{"formula": "NiCo10Mn", "sg": "No. 25", "xc": "DFT-PBEsol", "remark": "doubtful", "density of states within about 0.4 eV of the Fermi energy [states/eV per atom]": 1.137, "spin polarization P close to the Fermi level [%]": -22.95, "maximum local spin moment [μB]": 1.661}